Calculated properties

clean (0001) surface of β-Si₃N₄, surface Si atom (bonded to 3 N, and to F of the adsorbate; 0.3 Å below the adsorbate-free surface's top heavy atom; one of 3 alike) beside the adsorbed product of the step WF5* → WF4* + F* (earlier: WF6 dissociates at its bond to F), areal coverage of 0.67 per square nanometer by r²SCAN on r²SCAN+rVV10 geometries (remark: the surface is metastable, as it has a lower form; the product may have lower forms) => Bader effective charge of silicon in the ground state 3.11 e, final-state Bader charge of Si, including the core-hole charge 3.10 e, spread of the Si 2p3/2 initial-state shifts across like atoms (highest minus lowest) 0.43 eV
La₂O₃(0001) (hexagonal, hydroxylated, 10.0 OH/nm²), band of the O-H stretch of hydrogen-bonded OH bonded to three La (one mode per cell) at the reacting site after the step O-H* + MoO2Cl2 → O-MoO2Cl* + HCl, slab model with a cell area of 1.2 nm² by PBEsol (remark: one of several forms of this termination; the product may have lower forms) => average bond length for the stretching mode 0.980 angstrom
rock salt MgO, substitutional Sn on the Mg site, net spin moment: 0 μB for charge +2, 1 μB for charge +1 by DD-r²SCAN (remark: one charge is never the lowest (negative U); such values missed their lab check) => E(q = +2, Req of q = +1) − E(q = +2, Req of q = +2) 1.82 eV, mean number of phonons emitted (Huang–Rhys factor) on relaxing in charge state +2 from the charge +1 geometry 22, effective phonon energy ħΩ in charge state +2, along the +2/+1 configuration coordinate 83 meV, E(q = +1, Req of q = +2) − E(q = +1, Req of q = +1) 1.65 eV, mean number of phonons emitted (Huang–Rhys factor) on relaxing in charge state +1 from the charge +2 geometry 21, effective phonon energy ħΩ in charge state +1, along the +2/+1 configuration coordinate 77 meV
diffusion of H along a Σ9 (221)[11̄0] symmetrical tilt grain boundary in body-centred cubic Mo by r²SCAN (remark: this method missed its lab check) => activation enthalpy of diffusion in the [11̄0] direction, including any defect formation enthalpy 0.51 eV, activation enthalpy of diffusion in the [114̄] direction, including any defect formation enthalpy 0.72 eV, activation energy in the easiest direction minus the bulk value 0.34 eV, segregation-corrected activation energy difference, Qgb + E_seg − Q_bulk (easiest direction) -0.55 eV
BPSG (Si₂₈B₆P₄O₇₅ model, Si:B:P = 14:3:2), reaction Si-O + H2S → Si-SH + H-O of one molecule with one Si-O bond, for a single site chosen for its low-energy transition state, bond length 1.66 Å, the Si under attack bound to 4 O and the departing O to 1 P and 1 Si at 123° to that bond by transition-state theory on r²SCAN+rVV10 (remark: not checked against measurements; the glass is a bond-switching model; other bonds change too; includes a lasting rearrangement of the glass; no tunnelling or back reaction) => lg r at 400 °C (reaction frequency r per bond in s⁻¹, gas uptake equilibrated at 1 bar) -3.2, lg r at 900 °C (reaction frequency r per bond in s⁻¹, gas uptake equilibrated at 1 bar) 0.4
otherwise hydrogen-saturated 2×1 silicon (001) surface, band of the symmetric Ge-H stretch of GeH2 bonded to two Ge (one mode per cell) at the reacting site after the step Ge2H6(g) → Ge2H5* + H* (at the two atoms of one dimer (bare Si and bare Ge)), slab model with a cell area of 2.4 nm² by rev-vdW-DF2 (remark: the product may have lower forms) => wave number (harmonic) 2016 cm⁻¹
ordered Ga₀.₂₅Al₀.₇₅P (P4̄3m, #215), substitutional B on the P site, ordered alloy by r²SCAN => net atomic charge of B from Bader analysis, defect charge state +1 -1.44 e, net atomic charge of B from Bader analysis, defect charge state 0 -1.77 e, net atomic charge of B from Bader analysis, defect charge state -2 -2.45 e
a-InGaO (In:Ga = 1:2), Ga atom (neighbours O at 1.87, 1.92, 2.13 and 2.18 Å; H at 1.55 Å; nearest metal Ga at 2.87 Å; 1.55 Å from the defect) at an O vacancy holding one H (charge +1; as H on metal; the missing O was bonded to 2 In and 1 Ga; nearest metals Ga at 1.9 Å, In at 2.7 Å, Ga at 3.0 Å, Ga at 3.2 Å and In at 3.2 Å) by HSE06 ΔSCF on r²SCAN geometries (remark: not checked against measurements; a learned potential made the glass; without the cell's charged background, about 0.2 eV higher per unit of positive charge) => Ga 2p core-level binding energy shift relative to the Ga average in the defect-free film 0.05 eV
monoclinic HfO₂, O self-interstitial adjacent to substitutional W on the Hf site, charge state +1, total spin 1/2, approximate point group C1 by HSE06 (remark: this charge is never the stable one) => total spin-up minus spin-down population of the Hf atoms -0.04 electrons, total spin-up minus spin-down population of the O atoms 1.04 electrons, total spin-up minus spin-down population of the W atoms 0.00 electrons
step Al(CH₃)I* → AlI* + CH₃* on the θ phase of CuAl₂, (101) facet, Al/Cu-terminated by harmonic transition-state theory on rev-vdW-DF2 (remark: this method missed its lab check on barriers) => log₁₀ of the forward rate constant kf (s⁻¹) at 200 °C 4.2, log₁₀ of the forward rate constant kf (s⁻¹) at 300 °C 5.5, log₁₀ of the forward rate constant kf (s⁻¹) at 400 °C 6.4, log10 of the reverse rate constant in s⁻¹ at 300 °C, per site at unit coverages 6.9
H₂O₂ oxidation of the Si–H bond of the Si model cluster SiH(SiH₃)(OH)–H in water, stepwise oxidation mechanism, 3 additional explicit waters, etchant concentration 1 mol/L by ωB97M-V/C-PCM//B3LYP-D4 (remark: this method missed its lab check) => ΔGRC relative to isolated reactants (T = 25 °C) 23.4 kJ mol⁻¹, G_rel of the intermediate (adduct, 25 °C, separated reactants as reference) 79.4 kJ mol⁻¹, relative Gibbs energy of TS2 at 25 °C (forming H-O, breaking Si-H and O-O, transferring H, separated reactants = 0) 129.2 kJ mol⁻¹, Gibbs free energy of the product complex relative to the separated reactants at 25 °C -426.5 kJ mol⁻¹
clean monoclinic ZrO₂(1̄11) slab, Cl atom (bonded to 3 F, and to O of the surface) of intact adsorbed ClF3, areal coverage of 0.75 per square nanometer by r²SCAN on r²SCAN+rVV10 geometries (remark: at best metastable, as a reacted form is lower) => Bader effective charge of chlorine in the ground state 1.11 e
clean (111) surface of rhodium, C atom (bonded to 3 H and N) of intact adsorbed HNEtMe, areal coverage of 1.01 per square nanometer by RPBE ΔSCF on r²SCAN+rVV10 geometries (remark: its lab check passed, but had no case like this) => C 1s binding energy (referenced to the Fermi level, calibrated to one measured line) 285.53 eV
N(Si)2(Ga) dangling-bond defect near the interfaces of Si₃N₄ with the polar faces of Al₀.₂₅Ga₀.₇₅N, interface 1, a-Si₃N₄ on the metal face of Al₀.₂₅Ga₀.₇₅N(0001), 1.3 Å into the Si₃N₄ by TASK (remark: one site in one model; one charge is only metastable; the glass itself may hold the carrier; the carrier is trapped on other atoms nearby; involves a charge at which the stack's own anions bond to each other; the same calculation in HSE06 missed its lab check) => Fermi level position above the Al₀.₂₅Ga₀.₇₅N VBM where the stable charge state changes between +1 and 0 0.55 eV
single Pd adatom on clean GaAs(110) by r²SCAN+rVV10 (remark: this method missed its lab check on barriers; it lies within the top layers, so is no ordinary adatom) => Ed (hopping, easiest direction) 0.464 eV
amorphous SiO2 with 1.4 free OH per nm², etch step (*O)2SiF2 + HF(g) + HF(g) → (*O)SiF3 + *OH + HF(g) (HF breaking the Si-O back bond, with a second HF as the proton's relay; once the site has reacted with 1 HF), at the Si that starts bonded to F at 1.58, F at 1.58, O at 1.59 and O at 1.61 Å, whose 1.59 Å bond breaks, 1.45 nm² cell by r²SCAN+rVV10 (remark: one patch of a glass that a learned potential made; one site of one small amorphous model; other bonds change too; the surface is metastable, as it has a lower form) => ZPE(TS) − ZPE(adsorbed reactant) -0.09 eV, zero-point correction to the barrier measured from the separated reactants 0.07 eV
RuSi (Pm-3m), Ga on Si's site by PBEsol on r²SCAN geometries (remark: not checked against measurements; may not be converged with the cell's size) => solution energy of Ga relative to bulk Ga and bulk Si 0.36 eV
surface-fluorinated rutile-type SnO₂(110) with an areal F density of 9.3 nm⁻², reaction Sn* + 4 F* + 3 CH3SH(g) → Sn vacancy + SnF(SCH3)3(g) + 3 HF(g) at a top Sn atom (originally bonded to 5 O and 1 F), in-plane supercell area: 1.29 nm2 by r²SCAN+rVV10 (remark: this method missed its lab check on which materials etch; sensitive to the slab's thickness) => net reaction energy per atom removed 5.38 eV
V_O–H complex near the Ge(001)/Al₂O₃ interface, 0.4 Å inside the amorphous Al₂O₃ layer from interface 1, the top (001) Ge face by r²SCAN (remark: one site in one model; includes a wider rearrangement of the stack; not checked against measurements) => Eb,H (positive if bound) w.r.t. interstitial H 5.8 Å into amorphous Al₂O₃ at EF = EV(Ge) 0.13 eV, H passivation (binding) energy vs. interstitial H at 5.8 Å depth in amorphous Al₂O₃, EF − EV = Eg/2 in Ge, positive if bound 0.13 eV, energy gained by binding H, relative to interstitial H 5.8 Å into a-Al₂O₃, for EF at the Ge conduction-band edge 0.13 eV
gaseous SiH3SiH, name: silylsilylene by binary-encounter-Bethe (BEB) theory on Hartree-Fock orbitals with an ωB97M-V threshold (remark: this method missed its lab check) => maximum of the total ionization cross section σ_ion(E) for electron collisions 9.05 Å²
reaction SiH2I2* → SiH2I* + I* on Si-terminated PtSi(011) (axes b < a < c) precovered with 4.4 PF3 per nm², periodic surface cell of 1.58 square nanometres by harmonic transition-state theory on optB88-vdW//rev-vdW-DF2 (remark: the same calculation in rev-vdW-DF2 missed its lab check on clean surfaces' barriers; the layer has a lower arrangement that the search missed; the surface itself rearranges; the layer rearranges into a higher form than its reference, and a lower one may exist; the search may have missed a lower arrangement of the layer) => log₁₀ of the forward rate constant kf (s⁻¹) at 200 °C 6.0, log₁₀ of the forward rate constant kf (s⁻¹) at 300 °C 7.1, log₁₀ of the forward rate constant kf (s⁻¹) at 400 °C 7.9
isolated Al adatom at the B-type step (triangular microfacet) on Ru(0001) by transition-state theory on r²SCAN+rVV10 with PBEsol's prefactor (remark: this method missed its lab check on barriers; the slab's magnetism may be an artefact) => terrace site-to-site jump frequency per path at 25 °C 8.9e+08 s⁻¹, terrace site-to-site jump frequency per path at 100 °C 4.8e+09 s⁻¹, terrace site-to-site jump frequency per path at 250 °C 3.2e+10 s⁻¹, terrace site-to-site jump frequency per path at 400 °C 9.4e+10 s⁻¹
gaseous ClCO, name: chloroformyl radical by G0W0@ωB97X-D3(BJ)//ωB97X-D3(BJ) (remark: not checked against measurements) => EB of occupied level 1 (numbered from the HOMO, degenerate levels grouped) 10.2 eV, EB of occupied level 2 (numbered from the HOMO, degenerate levels grouped) 12.8 eV, EB of occupied level 3 (numbered from the HOMO, degenerate levels grouped) 13.0 eV, EB of occupied level 4 (numbered from the HOMO, degenerate levels grouped) 15.4 eV, EB of occupied level 5 (numbered from the HOMO, degenerate levels grouped) 16.5 eV, EB of occupied level 6 (numbered from the HOMO, degenerate levels grouped) 17.0 eV
a-Nb₂O₅, one N2 molecule, at rest in the deepest energy well of a single cell, centered 2.4 Å from the closest atom of the undisturbed matrix, with a closest contact of 2.61 Å between N and O by r²SCAN+rVV10 (remark: a learned potential made the glass) => QTAIM charge of the molecule -0.04 e, bond distance within the molecule 1.112 angstrom, Δr_max of the host atoms 0.31 angstrom, deformation energy of the glass 0.14 eV
reaction Al(Me-amd)(CH3)2* → Al(CH3)2* + Me-amd* on Al/Cu-terminated η2-CuAl(001) (axes b < c < a), Me-amd: N,N'-dimethylacetamidinate by RPBE//rev-vdW-DF2 (remark: no saddle was found on the path) => ΔE_max of the proposed path vs. adsorbed reactant 0.04 eV, maximum energy along the proposed reaction path, relative to the gas-phase reactant -0.05 eV
the reaction CH3OH* → CH3O* + H* on Ir(111) precovered with 9.7 O per nm², 1.03 nm² cell by harmonic transition-state theory on RPBE//rev-vdW-DF2 (remark: the layer rearranges into a higher form than its reference, and a lower one may exist; the barrier may be too high, as the path starts above the reactants' lowest state; the search may have missed a lower arrangement of the layer) => log10 of the reverse rate constant in s⁻¹ at 300 °C, per site at unit coverages 9.7
Mg3CdTe4 (P-43m), K on Cd's site, an ordered alloy by DD-RSH-CAM (remark: spin-orbit coupling matters here, and is left out; not converged with the cell's size; a lower state may be missing; this method missed its lab check) => (0/1−) CTL above the VBM 0.82 eV, (0/1−) CTL below the CBM 2.54 eV
amorphous In-Ga oxide (In:Ga = 2:1), O atom (bonded to 1 In and 2 Ga; 2.86 Å from the defect) at an O vacancy holding one H (charge +1; as H on metal; the missing O was bonded to 2 In and 1 Ga; nearest metals Ga at 1.9 Å, In at 2.1 Å, In at 2.7 Å, In at 3.3 Å and In at 3.5 Å) by r²SCAN (remark: not checked against measurements; a learned potential made the glass; without the cell's charged background, about 0.2 eV higher per unit of positive charge; with the core hole its sign may differ) => initial-state O 1s binding energy relative to the average for oxygen in the defect-free film -0.20 eV, initial-state chemical shift of the O 1s XPS binding energy from the same atom's defect-free value 0.18 eV
a-InGaZnO (In:Ga:Zn = 2:1:1), In atom (bonded to 6 O; 2.96 Å from the defect) at an O vacancy holding one H (charge -1; as H on metal; the missing O was bonded to 1 In, 1 Ga and 1 Zn; nearest metals Zn at 1.5 Å, Ga at 1.8 Å, In at 2.0 Å, Ga at 2.7 Å and Zn at 3.5 Å) by r²SCAN (remark: such values missed their lab check, which had only other elements; a learned potential made the glass; the structure isn't a minimum in HSE06; it may ionize in a larger cell; metals trap two of the electrons, and in HSE06 such forms are almost never as stable as charge +1) => ¹¹⁵In C_Q 134 MHz, EFG tensor asymmetry 0.43
Zn on Ga's site with added H near the interface of Al2O3 on cation-terminated In0.5Ga0.5As(001), In₀.₅Ga₀.₅As side, 3.4 Å from interface 1, i.e. the upper (001) face of In₀.₅Ga₀.₅As with cation termination meeting Al₂O₃ by HSE06 (remark: one site in one model) => total spin magnetization in charge state 0 0.00 μ_B
amorphous InGaZnO4 of low density (5.24 g/cm³), O atom (neighbours Ga at 1.86 Å (which has 4 O), Ga at 1.87 Å (3 O), Ga at 2.04 Å (4 O); 2.04 Å from the defect) at an O vacancy holding one H (charge 0; as H on metal; the missing O was bonded to 2 Ga and 1 Zn; nearest metals Ga at 1.7 Å, Zn at 2.0 Å, Ga at 2.3 Å, Zn at 3.0 Å and Zn at 3.4 Å) by HSE06 on r²SCAN geometries (remark: a learned potential made the glass; it may ionize in a larger cell; this form is never the stable one in HSE06) => s-projected atomic spin population (PAW sphere) 0.006 electrons, p-electron spin moment of the atom within its PAW sphere 0.061 electrons
3C-SiC (F-43m), Sc on Si's site, 3C polytype, charge 0, spin 1/2, about C3v symmetry, nucleus: Sc with 4 C at 2.10 to 2.17 Å, part of the defect, 2.17 Å from the atom with the most spin by r²SCAN on HSE06 geometries (remark: not checked against measurements) => ⁴⁵Sc quadrupolar coupling constant CQ -15.6 MHz